PBE+U run on orthorhombic Sn2NiGd3 in Pnma finished: formation energy = -0.65 eV per atom
GGA-PBEsol run on rhombohedral AlGaScInSe6 in R3 (remark: doubtful) finished: hole mass (harmonic mean over directions) = 0.684 m_e
GGA-PBEsol run on ZrHfSe3Te, two-dimensional (2D) nanosheet, biaxial strain ε∥ = +0.5% finished: energy relative to the unstrained cell = 0.389 meV/atom, mean in-plane stress, positive in tension = 0.354 N/m
GGA-PBEsol run on Ti3Nb3Al2C4 in P-3m1, -1% biaxial strain in the (0001) plane finished: volume = 12.7 Å³ per atom